According to r²SCAN, an O atom (bonded to 3 In; 3.63 Å from the defect) at interstitial H (charge -1; as a hydroxyl; nearest metals In at 2.4 Å, In at 2.5 Å, Zn at 2.6 Å, Zn at 2.8 Å and Ga at 3.1 Å) in low-density a-InGaZnO₄ (ρ = 5.24 g/cm³) (remark: such values missed their lab check; a learned potential made the glass; metals trap two of the electrons, and in HSE06 such forms are almost never as stable as charge +1; includes a lasting rearrangement of the glass) has a ¹⁷O quadrupolar coupling constant C_Q of 4.82 MHz and an electric-field-gradient (EFG) asymmetry η of 0.48.
According to r²SCAN, an O atom (bonded to 3 In; 3.11 Å from the defect) at interstitial H (charge -1; as a hydroxyl; nearest metals Ga at 2.6 Å, In at 2.6 Å, In at 2.6 Å, In at 2.7 Å and In at 3.2 Å) in amorphous In-Ga oxide (In:Ga = 1:1) (remark: such values missed their lab check; a learned potential made the glass; it may ionize in a larger cell; metals trap two of the electrons, and in HSE06 such forms are almost never as stable as charge +1; the sign means little, as η is near 1) has a ¹⁷O quadrupolar coupling constant C_Q of 3.62 MHz and an electric-field-gradient (EFG) asymmetry η of 0.90.
According to LAK on r²SCAN geometries, an O atom (bonded to 3 Ga; 3.44 Å from the defect) at an O vacancy holding one H (charge +1; as H on metal; the missing O was bonded to 3 Ga; nearest metals Ga at 1.7 Å, Ga at 1.8 Å, Ga at 2.4 Å, Ga at 3.0 Å and Ga at 3.1 Å) in amorphous Ga2O3 (remark: such values missed their lab check; a learned potential made the glass; includes a lasting rearrangement of the glass) has a ¹⁷O quadrupolar coupling constant C_Q of 3.42 MHz.
At the LAK on r²SCAN geometries level, an O atom (bonded to 3 In and 1 Zn; 2.90 Å from the defect) at interstitial H (charge -1; as a hydroxyl; nearest metals Zn at 2.5 Å, In at 2.7 Å, Zn at 2.7 Å, In at 3.0 Å and Ga at 3.1 Å) in amorphous In-Ga-Zn oxide (In:Ga:Zn = 2:2:1) (remark: such values missed their lab check; a learned potential made the glass; metals trap two of the electrons, and in HSE06 such forms are almost never as stable as charge +1) shows a ¹⁷O quadrupolar coupling constant C_Q of 1.54 MHz.
According to r²SCAN, an O atom (bonded to 1 In, 1 Ga and 1 Zn; 3.15 Å from the defect) at an O vacancy (charge +2; the missing O was bonded to 2 In and 2 Zn; nearest metals Zn at 1.7 Å, In at 2.6 Å, Ga at 3.0 Å, Zn at 3.1 Å and Zn at 3.2 Å) in amorphous In-Ga-Zn-O (In:Ga:Zn = 1:1:2) (remark: such values missed their lab check; a learned potential made the glass; includes a lasting rearrangement of the glass) has a ¹⁷O quadrupolar coupling constant C_Q of 7.04 MHz and an electric-field-gradient (EFG) asymmetry η of 0.29.
According to LAK on r²SCAN geometries, an O atom (bonded to 3 In and 1 Zn; 3.54 Å from the defect) at interstitial H (charge +1; as a hydroxyl; nearest metals Zn at 2.2 Å, Zn at 2.6 Å, In at 2.6 Å, In at 2.7 Å and In at 2.8 Å) in amorphous In-Ga-Zn-O (In:Ga:Zn = 4:2:3) (remark: such values missed their lab check; a learned potential made the glass) has a ¹⁷O quadrupolar coupling constant C_Q of 2.09 MHz.
At the r²SCAN level, an O atom (bonded to 3 Ga; 3.50 Å from the defect) at interstitial H (charge -1; as a hydroxyl; nearest metals Zn at 2.5 Å, Ga at 2.6 Å, Zn at 2.6 Å, Zn at 2.6 Å and Zn at 2.6 Å) in a-GaZnO (Ga:Zn = 1:1) (remark: such values missed their lab check; a learned potential made the glass; it may ionize in a larger cell; metals trap two of the electrons, and in HSE06 such forms are almost never as stable as charge +1; includes a lasting rearrangement of the glass) shows a ¹⁷O quadrupolar coupling constant C_Q of 5.77 MHz and an electric-field-gradient (EFG) asymmetry η of 0.07.
At the LAK on r²SCAN geometries level, an O atom (bonded to 3 In and 1 Zn; 3.72 Å from the defect) at interstitial H (charge +1; as a hydroxyl; nearest metals Zn at 2.4 Å, In at 2.5 Å, In at 2.7 Å, Ga at 3.0 Å and In at 3.0 Å) in amorphous In-Ga-Zn oxide (In:Ga:Zn = 3:1:2) (remark: such values missed their lab check; a learned potential made the glass; the sign means little, as η is near 1) shows a ¹⁷O quadrupolar coupling constant C_Q of -2.54 MHz.
According to r²SCAN with semicore states, an O atom (bonded to 2 In and 1 Ga at 1.83 to 2.15 Å) in amorphous In-Ga-Zn-O (In:Ga:Zn = 3:1:1) (defect-free, quenched sample 4) (remark: such values missed their lab check; a learned potential made the glass) has a ¹⁷O quadrupolar coupling constant C_Q of 4.83 MHz.
At the r²SCAN level, an O atom (bonded to 3 In and 1 Zn; 2.84 Å from the defect) at an O vacancy (charge +2; the missing O was bonded to 4 In; nearest metals In at 2.3 Å, In at 2.3 Å, In at 2.5 Å, In at 2.6 Å and Ga at 3.7 Å) in amorphous In-Ga-Zn-O (In:Ga:Zn = 4:1:1) (remark: such values missed their lab check; a learned potential made the glass) shows a ¹⁷O quadrupolar coupling constant C_Q of 1.94 MHz and an electric-field-gradient (EFG) asymmetry η of 0.66.
According to HSE06 on r²SCAN geometries, an O atom (bonded to 2 In, 1 Ga and 1 Zn; to 1 In, 1 Ga and 1 Zn without the defect; 2.54 Å from the defect) at an O vacancy holding one H (charge -1; as H on metal; the missing O was bonded to 1 In, 1 Ga and 1 Zn; nearest metals In at 2.2 Å, In at 2.6 Å, Ga at 3.3 Å, Zn at 3.6 Å and Ga at 3.8 Å) in amorphous In-Ga-Zn-O (In:Ga:Zn = 2:1:1) (remark: such values missed their lab check; a learned potential made the glass; it may ionize in a larger cell; metals trap two of the electrons, and in HSE06 such forms are almost never as stable as charge +1; includes a lasting rearrangement of the glass) has a ¹⁷O quadrupolar coupling constant C_Q of -3.52 MHz.
According to HSE06 on r²SCAN geometries, an O atom (bonded to 2 In and 2 Zn; 2.87 Å from the defect) at interstitial H (charge +1; as a hydroxyl; nearest metals Zn at 2.2 Å, Zn at 2.4 Å, Zn at 2.5 Å, In at 2.6 Å and In at 2.7 Å) in a-InZnO (In:Zn = 1:1) (remark: such values missed their lab check; a learned potential made the glass; includes a lasting rearrangement of the glass) has a ¹⁷O quadrupolar coupling constant C_Q of 1.64 MHz.
According to HSE06 on r²SCAN geometries, an O atom (bonded to 1 In and 3 Zn at 1.99 to 2.17 Å) in amorphous In-Ga-Zn oxide (In:Ga:Zn = 2:1:3) (defect-free, quenched sample 2) (remark: such values missed their lab check; a learned potential made the glass) has a ¹⁷O quadrupolar coupling constant C_Q of 3.32 MHz.
At the HSE06 on r²SCAN geometries level, an O atom (bonded to 1 Ga and 2 Zn at 1.80 to 1.94 Å) (the lower in coupling of 2 such) in amorphous In-Ga-Zn-O (In:Ga:Zn = 1:3:2) (defect-free, quenched sample 4) (remark: such values missed their lab check; a learned potential made the glass) shows a ¹⁷O quadrupolar coupling constant C_Q of 5.27 MHz.
According to LAK on r²SCAN geometries, an O atom (bonded to 4 In at 2.13 to 2.24 Å) in amorphous In-Ga-Zn-O (In:Ga:Zn = 10:1:1) (defect-free, quenched sample 4) (remark: such values missed their lab check; a learned potential made the glass) has a ¹⁷O quadrupolar coupling constant C_Q of -0.87 MHz.
At the r²SCAN level, an O atom (bonded to 2 In, 1 Ga and 1 Zn at 1.86 to 2.24 Å) in amorphous In-Ga-Zn-O (In:Ga:Zn = 1:2:1) (defect-free, quenched sample 2) (remark: such values missed their lab check; a learned potential made the glass; the sign means little, as η is near 1) shows a ¹⁷O quadrupolar coupling constant C_Q of -2.50 MHz and an electric-field-gradient (EFG) asymmetry η of 0.98.
According to r²SCAN, an O atom (bonded to 3 Ga; to 2 In and 2 Ga without the defect; 2.94 Å from the defect) at interstitial H (charge +1; as a hydroxyl; nearest metals Ga at 2.3 Å, Ga at 2.5 Å, Zn at 2.7 Å, Ga at 3.3 Å and In at 3.3 Å) in amorphous In-Ga-Zn oxide (In:Ga:Zn = 2:1:2) (remark: such values missed their lab check; a learned potential made the glass; includes a lasting rearrangement of the glass) has a ¹⁷O quadrupolar coupling constant C_Q of -2.32 MHz and an electric-field-gradient (EFG) asymmetry η of 0.38.
At the HSE06 on r²SCAN geometries level, an O atom (bonded to 3 In; 3.35 Å from the defect) at an O vacancy holding one H (charge -1; as H on metal; the missing O was bonded to 3 In and 1 Ga; nearest metals Ga at 1.6 Å, In at 2.3 Å, In at 2.6 Å, In at 3.0 Å and In at 3.6 Å) in a-InGaO (In:Ga = 3:1) (remark: such values missed their lab check; a learned potential made the glass; it may ionize in a larger cell; metals trap two of the electrons, and in HSE06 such forms are almost never as stable as charge +1) shows a ¹⁷O quadrupolar coupling constant C_Q of 4.14 MHz.